DFT results

formula, case, method, remark, "Si 2p3/2 core ionization energy (relative to the vacuum level of the surface with no adsorbate, calibrated using one experimental peak) [eV]", Si 2p3/2 core-level shift with respect to the substrate line [eV]
"Si(100)-(2×1), with one NH2 and one H on each dimer, and every NH2 on the same side of the row", "Si atom (bonded to 4 F, and to N of the surface) of intact adsorbed SiF4, coverage 0.85 per nm²", HSE06 ΔSCF on r2SCAN+rVV10 geometries, "its lab check passed, but had no case like this", 108.35, 4.99
clean β-Si3N4(0001) surface, "surface Si atom (bonded to 3 N, and to O of the adsorbate; 0.2 Å below the adsorbate-free surface's top heavy atom) beside reacted iPrOH (split into C3H7O (on Si) and H (on N)), surface concentration Γ = 0.67 nm⁻²", HSE06 ΔSCF on r2SCAN+rVV10 geometries, "its lab check passed, but had no case like this; the surface is metastable, as it has a lower form; other products may be lower", 107.27, 0.46